Simulation summary

compound & system & functional & remark & result \\
\hline
+2 charged peroxide defect (self-trapped holes) in amorphous indium gallium zinc oxide (In:Ga:Zn = 2:3:1) & on atoms within a few Å of an O site at the top of the valence band, originally bonded to Ga at 1.79 Å, In at 2.06 Å & DD-PBE0 & a learned potential made the glass; not checked against measurements, and a related check on crystals missed; a single hole may be bound too weakly; one site in one model; includes a lasting rearrangement of the glass & effective correlation energy U -0.93 eV \\
interstitial O in amorphous In-Ga-Zn oxide (In:Ga:Zn = 2:1:2) & at a site where it rests at charge 0 as a peroxide ion, with O bonded to Ga at 2.12 Å, In at 2.23 Å, and O bonded to Ga at 1.94 Å, Zn at 1.97 Å & HSE & a learned potential made the glass; not checked against measurements, and a related check on crystals missed; a single hole may be bound too weakly; one site in one model & effective correlation energy U -0.85 eV \\
C vacancy near the interface of SiO2 on 4H-SiC(1-100) & interface 1, 5.6 Å deep in SiC (4H polytype), site with Si coordination number 4 & r²SCAN & one site in one model; the same calculation in HSE06 missed its lab check & effective correlation energy U (charge +1) 0.32 eV; effective correlation energy U (charge 0) 0.79 eV \\
molecular O$_{2}$ trapped interstitially in an amorphous In/Ga/Zn oxide, In:Ga:Zn = 3:1:1 & site bordering a void, molecular O$_{2}$ with S = 1 for q = 0, O–In bond length 2.59 Å, other O without metal bonds & r²SCAN & a learned potential made the glass; not checked against measurements, and a related check on crystals missed; one site in one model; includes a lasting rearrangement of the glass; in a larger cell the conduction band may take its electrons & effective correlation energy U 0.26 eV \\
N_O defect in amorphous InGaZnO$_{4}$ with a low mass density of 5.53 g cm⁻³ & fourfold O site in the pristine host, with Ga at 1.90 Å, Zn at 2.02 and 2.12 Å, and In at 2.11 Å & HSE06 (relaxed in HSE06) & a learned potential made the glass; not checked against measurements, and a related check on crystals missed; one site in one model & effective correlation energy U -0.72 eV \\
one N atom replacing one O atom in amorphous In-Ga oxide (In:Ga atomic ratio 2:1) & original O-site coordination: 1 Ga + 2 In at 1.83, 2.03 and 2.11 Å, respectively & HISS & a learned potential made the glass; not checked against measurements, and a related check on crystals missed; a single hole may be bound too weakly; one site in one model & effective correlation energy U 0.27 eV \\
nitrogen incorporated in place of oxygen in an amorphous oxide of In, Ga and Zn in the atomic ratio 3:2:1 & original O-site coordination: 1 Ga + 2 In at 1.84, 2.08 and 2.11 Å, respectively & r²SCAN & a learned potential made the glass; not checked against measurements, and a related check on crystals missed; a single hole may be bound too weakly; one site in one model & effective correlation energy U 0.52 eV \\
nitrogen incorporated in place of oxygen in an amorphous oxide of In, Ga and Zn in the atomic ratio 10:1:1 & 3-fold O site, pre-defect bonds to In of 2.07/2.10/2.16 Å & HSE06 (relaxed in HSE06) & a learned potential made the glass; not checked against measurements, and a related check on crystals missed; one site in one model & effective correlation energy U 1.13 eV \\
oxygen vacancy (V_O) in the vicinity of the Si$_{4}$O$_{5}$N$_{2}$/Si(001) interface & 4.3 Å from interface 1 in a-Si$_{4}$O$_{5}$N$_{2}$, coordinated by 2 Si & HSE & one site in one model; this method missed its lab check & effective correlation energy U (charge +1) -2.10 eV \\
interstitial O$_{2}$ molecule in a-GaZnO with Ga:Zn = 1:2 & void-adjacent site where it sits as triplet O$_{2}$ in charge state 0, neither O bonded to a metal & HISS & a learned potential made the glass; not checked against measurements, and a related check on crystals missed; one site in one model; includes a lasting rearrangement of the glass & effective correlation energy U -0.22 eV \\
molecular O$_{2}$ trapped interstitially in an amorphous In/Ga/Zn oxide, In:Ga:Zn = 1:1:2 & average over sites adjacent to voids & r²SCAN & a learned potential made the glass; not checked against measurements, and a related check on crystals missed & effective correlation energy U 0.00 eV \\
+2 charged peroxide defect (self-trapped holes) in amorphous indium gallium zinc oxide (In:Ga:Zn = 1:3:2) & on atoms within a few Å of an O site at the VBM, initially bonded to Zn (1.89 Å), Zn (1.98 Å) and In (2.04 Å) & r²SCAN & a learned potential made the glass; not checked against measurements, and a related check on crystals missed; a single hole may be bound too weakly; one site in one model; the holes would rather be in the valence band & effective correlation energy U 0.20 eV \\